DFT results

At the HSE06-D3(BJ)//r2SCAN+rVV10 with a CCSD(T) cluster correction level, the etch step (*O)3SnF + HF(g) → (*O)2SnF2···*OH (HF adding across the Sn-O back bond; Sn in place of the reacting Si atom) on OH-terminated SiO2(101) (α-cristobalite, single silanols, 4.9 OH nm⁻²) (1.63 nm² cell) (remark: not checked against measurements; a lower adsorbed state, with the proton already passed, may exist) shows an adsorption energy ΔE_ads of the unreacted species (more negative = more strongly bound) of -0.38 eV.